rock salt GaN with Ca on 4.17% of the cation sites and Ta on 2.08% of the cation sites, stress-free, one quasi-random Ga45Ca2TaN48 cell
functional: r2SCAN+rVV10
remark: not checked against measurements
a-axis lattice parameter: 4.247 Å

a 4-atom Pd cluster on bare WC(0001), ending in W, lowest form found, unreacted with the surface
functional: RPBE
remark: the same calculation in r2SCAN+rVV10 missed its lab check; a larger cell may hold a lower, longer shape; this method wrongly makes the bulk metal magnetic
E_form per atom (vs. bulk metal): -0.72 eV

one N atom replacing one O atom in amorphous In-Ga-Zn oxide (In:Ga:Zn atomic ratio 5:1:6), at an O site with original bond lengths of 1.94, 1.97 and 2.03 Å (Zn–O) and 2.10 Å (In–O)
functional: HSE06 (relaxed in HSE06)
remark: a learned potential made the glass; not checked against measurements, and a related check on crystals missed; one site in one model
effective electron correlation energy (U): 0.00 eV

dissociation of adsorbed CH3C(O)CHC(CH2)O into adsorbed CH3CCHC(CH2)O and O on the Co/Si-terminated CoSi(100) surface
functional: optB88-vdW//rev-vdW-DF2
remark: not checked against measurements
surface reaction energy ΔE, each adsorbate in its own cell: 0.05 eV

As dangling bond (backed by two Ga and one As) near the interface of Al2O3 on As-terminated GaAs(001), 1.6 Å into the GaAs from interface 2, the lower As-terminated (001) face of GaAs against Al2O3, total charge 0, reaction: As• + H2 → As-H + H
functional: LC-ωPBE + transition-state theory with a kT/h prefactor
remark: one path at one site in one model; the bonds that change differ from those named; the released atom ends up bonded, not free; not checked against measurements
decadic logarithm of the ZPVE-corrected rate constant of the reverse reaction in s⁻¹ at 125 °C: 4.2
decadic logarithm of the ZPVE-corrected rate constant of the reverse reaction in s⁻¹ at 400 °C: 8.0

Rh in Fm-3m, #225, stretched along [100] with all other stress components relaxed to a constant 8 GPa hydrostatic pressure, stress and strain in excess of their hydrostatic values
functional: r2SCAN meta-GGA
remark: run without spin, though a magnetic state lies lower at the highest stress; past the first instability in r2SCAN
transverse strain ε⊥ orthogonal to [010] and the load under an applied tensile strain of 27.5%: -6.1 %
transverse strain ε⊥ orthogonal to [010] and the load under an applied tensile strain of 30%: -6.4 %
transverse strain ε⊥ orthogonal to [010] and the load under an applied tensile strain of 32.5%: -6.8 %
transverse strain ε⊥ orthogonal to [010] and the load under an applied tensile strain of 35%: -7.1 %
transverse strain ε⊥ orthogonal to [010] and the load under an applied tensile strain of 37.5%: -7.4 %
transverse strain ε⊥ orthogonal to [010] and the load under an applied tensile strain of 40%: -7.6 %

NaCl-type ZrAs, r2SCAN-optimized geometry
functional: r2SCAN meta-GGA
remark: the lattice has imaginary phonons at 295 K in one or more functionals
mean Fermi velocity vF: 7.88 ×10⁵ m/s

HI on Ir(111) precovered with 0.25 ML O in fcc sites, (2×2) cell, coverage 0.98 per nm², reacted: split into I (on Ir) and H (on O), 1 I-H bond opened
functional: rev-vdW-DF2
remark: not checked against measurements; other products may be lower
reactive adsorption energy from the gas (negative if exothermic): -1.99 eV

wurtzite AlN with In on 33.3% of the cation sites, (0001) film at 0% biaxial strain, one quasi-random Al32In16N48 cell
functional: DFT (PBEsol)
remark: the same calculation in r2SCAN+rVV10 missed its lab check
k_t²: 5.2 %

aqueous cleavage of the Si-C bond of Si(OH)3-C≡CH (a cluster model of a low-k film, as made or after a plasma) by OH⁻, associative attack at 1 molar etchant, with 3 more water molecules included explicitly
functional: ωB97M-V/C-PCM//B3LYP-D4
remark: this method missed its lab check
ΔG(separated reactants → reactant complex) at 25 °C: -27.0 kJ/mol
Gibbs free energy difference ΔG at 25 °C of transition state 1 (Si-O formation accompanied by H transfer) with respect to the sum of the isolated reactants: 27.9 kJ/mol
Gibbs free energy of the intermediate (adduct) relative to the separated reactants at 25 °C: -7.4 kJ/mol
relative free energy of TS2 at 25 °C (Si-C cleavage and H transfer, separated reactants taken as zero): 9.4 kJ/mol
G(product complex) − G(separated reactants) at 25 °C: -66.0 kJ/mol

gas-phase reaction Al(EtCp) → Al + EtCp
functional: a collision-limit estimate on ωB97M-V//PBE0-D3(BJ) with Lindemann falloff
remark: not checked against measurements
log10 of the upper limit to the rate constant in s⁻¹ at 300 °C in 100 Pa of N2: -18.3

short-circuited Cu(111)/HfO2(111)/Cu(111) capacitor with the film in the ferroelectric Pca2_1 phase, 6 cation planes thick, fcc Cu strained to fit the film, abrupt single-domain model, polarization counted from cubic fluorite, at the interface that the polarization points toward
functional: r2SCAN+rVV10
remark: not checked against measurements; the electrode is strained by up to 6.2%; an electrode reconstructed
interface distance d from the film's terminal cations to the electrode's first atomic layer: 2.91 Å
electrode rumpling (first atomic layer): 1.22 Å
Bader charge summed over the near half of the electrode, per interface area: -0.64 e/nm²
⟨q_Bader⟩ of the film's outermost O atoms: -1.31 e
max. height of film O above the film's terminating cation layer: 0.82 Å

vitreous MgAl2O4, reaction Mg-O + H2O → Mg-OH + H-O of one molecule with one Mg-O bond, minimum over the sampled bonds of this type
functional: rev-vdW-DF2 on r2SCAN+rVV10 geometries
remark: barely checked against measurements; a learned potential made the glass; probably about 0.2 eV too low, to judge by coupled cluster on molecules; the search is unsure in glasses with a metal; the molecule may have easier ways to react
barrier height ΔE‡ relative to the infinitely separated molecule and glass: -0.31 eV

Ga2S3 analogue of monolayer α-In2Se3, at -4% biaxial strain, in a form with sixfold metals and the middle anion moved along a lattice vector, on the polar form's lattice
functional: DFT-LDA
remark: not checked against measurements
energy relative to the polar form: 47.79 meV per 5-atom cell

vitreous HfO2, reaction Hf-O + H2 → Hf-H + H-O of one molecule with one Hf-O bond, one bond selected for low ETS, r = 2.35 Å, CN(attacked Hf) = 6 O, CN(leaving O) = 3 Hf, θ(Hf–O–Hf) = 101° and 139° relative to the bond
functional: rev-vdW-DF2 on r2SCAN+rVV10 geometries
remark: not checked against measurements; a learned potential made the glass; the search is unsure in glasses with a metal
energy of the pre-reaction complex relative to the gas-phase molecule and the bare glass: 0.55 eV

pristine NiSi(010) in the Pnma setting with b as the smallest lattice parameter, O atom (bonded to 2 Si of the surface) of reacted O3 (split into O (on Si) and 2 × O (on Ni and Si)), 0.89 nm⁻² coverage
functional: RPBE ΔSCF on r2SCAN+rVV10 geometries
remark: not checked against measurements; the thin slab distorts; the surface is metastable, as it has a lower form; other products may be lower
ΔBE(O 1s) relative to O-bonded O in O3 gas, after adding the adsorbate-free surface work function Φ: -6.62 eV

sulfur–tin neutral-atom pair in isolation, ΔE = E_pair − ΣE_atom, lowest electronic state identified
functional: scalar-relativistic PBE0
remark: not checked against measurements
interaction energy ΔE_int at 0.25 Å: 8458.3 eV
interaction energy ΔE_int at 0.3 Å: 5646.3 eV
interaction energy ΔE_int at 0.35 Å: 3885.8 eV
interaction energy ΔE_int at 0.4 Å: 2725.9 eV
interaction energy ΔE_int at 0.45 Å: 1970.4 eV
interaction energy ΔE_int at 0.5 Å: 1464.2 eV

a (001) superlattice of perovskite SrTiO3 and SrZrO3, 1 and 1 cation planes in turn, stress-free, space group Pc, pseudocubic axes a ≤ b, single domain at 0 K and fixed strain
functional: DFT-LDA
remark: the same calculation in r2SCAN+rVV10 missed its lab check; the cell is polar, so this may be a frozen ferroelectric's response; its symmetry isn't settled; omits the quantum motion that keeps real SrTiO3 non-polar
isotropic average of the static dielectric tensor: 57.4
out-of-plane static relative permittivity: 52.5
lower bound on the static permittivity along a: 52
lower bound on the static permittivity along b: 52
static dielectric constant along c: 52.5

non-crystalline In–Ga–Zn oxide with [In]:[Ga]:[Zn] = 1:1:2, Zn atom (bonded to 4 O; 3.47 Å from the defect) at an O vacancy holding one H (charge +1; as H on metal; the missing O was bonded to 1 In and 3 Zn; nearest metals Zn at 1.8 Å, In at 2.1 Å, Zn at 2.3 Å, Zn at 2.5 Å and Zn at 3.6 Å)
functional: r2SCAN meta-GGA
remark: such values missed their lab check; a learned potential made the glass
⁶⁷Zn quadrupolar coupling constant C_Q: -20.7 MHz
quadrupolar asymmetry: 0.33

CH3N(CH2)CH2C(CH2)O* dissociation to CH2N(CH2)CH2C(CH2)O* + H* at the (111) surface of copper
functional: r2SCAN+rVV10//rev-vdW-DF2
remark: the same calculation in rev-vdW-DF2 missed its lab check
barrier height from the adsorbed reactant to the transition state: 1.06 eV

(001)-(2×1) surface of Ge, clean away from the reaction site, reaction GeH3* → GeH2* + H* (decomposition of an adsorbed fragment; the group's H moves to a surface Ge atom that is three or more bonds from its site, and its Ge atom bonds to a surface Ge atom that is two bonds from its site) at the two atoms of one dimer (Ge-GeH3 and Sn-H), 2.56 nm² simulation cell
functional: rev-vdW-DF2//r2SCAN+rVV10
remark: r2SCAN+rVV10 missed its lab check on barriers; a lower path may exist; the saddle covers only part of the step
forward activation energy: 1.03 eV

bare molybdenum(110), reaction MoCl5 → MoCl4* + Cl* at a full inhibitor layer of trimethoxy(propyl)silane (bound by Si(nPr)(OMe)3 → SiC5H13O2* + CH2O* + ½ H2; 2.0 per nm²), less one molecule per cell,, surface cell area 1.54 nm², p = 10 Pa
functional: transition-state theory on optB88-vdW//r2SCAN+rVV10
remark: not checked against measurements; its electronic state is in doubt; with estimated vibrations
log10[k(400 °C)/s⁻¹] for the adsorbed precursor state reacting: 10.2

gaseous MoBr2(CO)2⁺, doublet, cation of: dibromodicarbonylmolybdenum
functional: ωB97M-V//ωB97X-D3(BJ)
E_elec(S = 3/2) − E_elec(S = 1/2): 0.29 eV

N1 Ti1, r2SCAN-optimized geometry
functional: r2SCAN meta-GGA
mean Fermi velocity vF: 7.58 ×10⁵ m/s